{"formula": "hexagonal Pd5Ir", "sg": "No. 187", "case": "(11-20) surface plane, 8.2 Å thin film", "xc": "DFT (PBEsol)", "electronic DOS in a window of about ±0.2 eV centered on the Fermi energy [states/eV per atom]": 1.960}
{"formula": "tetragonal LiNaRb2Te2", "sg": "No. 115", "xc": "hybrid DFT (HSE06)", "calculated bandgap energy [eV]": 2.91}
{"formula": "elemental selenium", "case": "(001) thin film, thickness of about 11 Å, with substitution of the outermost Se by Te", "xc": "DFT-LDA", "remark": "doubtful: the cells may differ in a second way, such as a distortion that only some of them made, so their differences needn't come from the stated change", "WF [eV]": 5.31}
{"formula": "Ti3MoC3N", "sg": "Cm", "xc": "PBEsol+DMFT", "largest long-lived d-shell local moment in the paramagnetic state [μB]": 0.090, "largest instantaneous d-shell magnetic moment [μB]": 1.726, "quasiparticle mass enhancement factor m*/mb": 1.102}
{"formula": "tetragonal beryllium monoxide", "sg": "No. 136", "measured": "BeO (P63mc): band gap 10.59 eV (ground-state structure, not zinc-blende; at Γ)", "xc": "B3PW91", "calculated largest gap near EF [eV]": 9.507, "calculated energy gap between occupied and unoccupied states [eV]": 9.507}
{"formula": "monoclinic gadolinium orthoniobate", "sg": "No. 13", "xc": "DFT (PBEsol)", "density [g/cm³]": 7.027, "average nearest-neighbor distance ⟨dNN⟩ [Å]": 1.974, "lattice constant a [Å]": 5.138, "b lattice parameter [Å]": 5.456, "unit-cell edge length c [Å]": 5.329, "β angle of the conventional unit cell [deg]": 96.36}
{"formula": "rhombohedral AlZn2AgSc4", "sg": "No. 166", "case": "(10-10) surface plane, 6.8 Å thin film", "xc": "DFT (PBEsol)", "calculated bandgap energy [eV]": 0.00}
{"formula": "tetragonal AlCo2Mo", "sg": "No. 123", "case": "neutral C_i defect, periodic cell with 32 atoms", "xc": "DFT (r2SCAN)", "max. displacement of host atoms [Å]": 0.146}
{"formula": "NaN3", "sg": "R-3m", "case": "(10-10) surface, 10.5 Å film", "xc": "DFT (r2SCAN)", "conduction band minimum below the vacuum level [eV]": 2.06}
{"formula": "PbSnSe2", "sg": "R-3m", "case": "(11-20) surface, 8.5 Å film", "xc": "DFT (r2SCAN)", "ionization potential [eV]": 4.52}
{"formula": "trigonal ZnHgMg2S4", "sg": "No. 156", "xc": "DFT (PBEsol)", "mean atomic volume [A^3/atom]": 22.4}
{"formula": "orthorhombic In2IrSr", "sg": "No. 63", "case": "(0 0 1) surface plane, 8.0 Å thin film", "xc": "hybrid DFT (HSE06)", "remark": "doubtful: it includes the strain energy of another functional's geometry", "surface energy per unit area [J/m^2]": 0.90}